1. V2ON (P4/mmm, No. 123): PBEsol N(E) within ~0.4 eV of E_F 0.905 states/eV per atom